Calculated properties

## a 5-atom Co cluster on bare CoSi2(111), ending in a Si-Co-Si trilayer, lowest flat-lying form
r2SCAN+rVV10 results
remark: the flat form isn't level
min. d(Co–Co), intracluster: 2.35 Å
d_min to surface Si: 2.25 Å
net atomic charge summed over the cluster, Bader method: -0.22 e
μ_spin(cluster), Hirshfeld: 8.1 μ_B
cluster/support interaction energy with the isolated cluster kept at its adsorbed geometry (positive for attraction): 16.67 eV